Computed values

Sc3InGa2N6 [C2/m, monoclinic] | MACE-MPA-0+D3(BJ) (machine-learned potential) | G_H: 119.1 GPa | Young's modulus (Voigt–Reuss–Hill average): 298.5 GPa | Γ-point frequency of the computational cell's topmost phonon branch: 551.1 cm⁻¹
HgZn4Se3Te2 [R3m, rhombohedral] | PET-OMAD-S (machine-learned potential) | G_H: 21.25 GPa | Young's modulus (Voigt–Reuss–Hill average): 56.16 GPa | single-crystal elastic constant C11: 81.24 GPa | single-crystal elastic constant C12: 35.96 GPa | single-crystal elastic constant C13: 34.62 GPa | single-crystal elastic constant C33: 101.9 GPa
SnGe2SeTe2 [P3m1, trigonal] | PET-MAD-S 1.6 (machine-learned potential) | G_H: 20.91 GPa | Young's modulus (Voigt–Reuss–Hill average): 50.36 GPa | single-crystal elastic constant C11: 74.09 GPa | single-crystal elastic constant C12: 16.19 GPa | single-crystal elastic constant C13: 20.06 GPa | single-crystal elastic constant C33: 26.13 GPa
HfZr2SSe5 [Cm, monoclinic] | PET-OMAD-S+D3(BJ) (machine-learned potential) | G_H: 32.23 GPa | Young's modulus (Voigt–Reuss–Hill average): 77.76 GPa | Γ-point frequency of the computational cell's topmost phonon branch: 299.0 cm⁻¹ | energy relative to the composition-weighted average of Hf3SSe5 and Zr3SSe5 in their Cm forms: -0.898 meV per atom | Poisson's ratio (Hill): 0.206